DFT results

When CoFe₃Zr₂ (space group R3̄m) is calculated with PBE, the volume is 14.1 Å³/atom.
When Li3PtPb (space group R3m) is calculated with r2SCAN, the volume is 16.8 Å³/atom.
We ran PBEsol on Pd₂ThLu (space group Amm2) and found that its volume is 22.0 Å³/atom.
When antifluorite K2Se (space group Fm-3m) is calculated with HSE06, the calculated least direct gap is 3.20 eV.